At the r²SCAN+rVV10 level, the clean InP(110) surface with an adsorbed Sb_6 cluster (lowest heaped or upright form) shows a shortest Sb-Sb bond length in the cluster of 2.87 angstrom, a d_min to surface P of 2.49 angstrom, a cluster charge by Bader (QTAIM) partitioning of 0.22 e, a Hirshfeld-partitioned net spin moment on the supported cluster of 0.0 Bohr magnetons and an E_adh (vs. isolated cluster at its as-adsorbed geometry, positive if bound) of 6.82 eV. At the r²SCAN+rVV10 level, the clean MgO(100) surface with an adsorbed Sb_6 cluster (lowest heaped or upright form) shows a shortest Sb-Sb bond length in the cluster of 2.86 angstrom, a d_min to surface O of 3.11 angstrom, a cluster charge by Bader (QTAIM) partitioning of -0.11 e, a Hirshfeld-partitioned net spin moment on the supported cluster of 0.0 Bohr magnetons and an E_adh (vs. isolated cluster at its as-adsorbed geometry, positive if bound) of 1.07 eV. According to r²SCAN+rVV10, Sb_2/1T-HfS₂ (monolayer) (lowest flat-lying form) has a shortest Sb-Sb bond length in the cluster of 2.49 angstrom, a d_min to surface S of 3.48 angstrom, a cluster charge by Bader (QTAIM) partitioning of 0.11 e, a Hirshfeld-partitioned net spin moment on the supported cluster of 0.0 Bohr magnetons and an E_adh (vs. isolated cluster at its as-adsorbed geometry, positive if bound) of 0.33 eV. At the r²SCAN+rVV10 level, the clean NiAl(110) surface with an adsorbed Sb_2 cluster (lowest heaped or upright form) shows a shortest Sb-Sb bond length in the cluster of 2.64 angstrom, a d_min to surface Ni of 2.51 angstrom, a cluster charge by Bader (QTAIM) partitioning of -0.42 e, a Hirshfeld-partitioned net spin moment on the supported cluster of 1.2 Bohr magnetons and an E_adh (vs. isolated cluster at its as-adsorbed geometry, positive if bound) of 2.02 eV.